First-principles data

When LiAl(PO4)(OH) (P-1) is calculated with r2SCAN0, the static dielectric constant κ is 7.

We ran r2SCAN+D3 on K₄Ge(P₂S₆)₂ (C2/c, #15) and found that its cell length a is 11.993 angstrom, its b lattice parameter is 7.756 angstrom, its cell length c is 23.161 angstrom and its unit cell parameter beta is 99.85 deg.

When GdPd₃ (Pm-3m, #221) is calculated with optB86b-vdW, the site-resolved spin magnetic moment of Gd is 6.93 μ_B.

Experimentally, CaMg(CO3)2 (R-3) has a refractive index of 1.61 (dolomite, powder, mean index) and a size of the birefringence of 0.18 (dolomite, single crystal). We ran PBE+D3 on dolomite calcium magnesium carbonate (R-3, #148) (remark: of the electrons alone, at long wavelengths) and found that its optical refractive index is 1.67 and its birefringence is 0.189.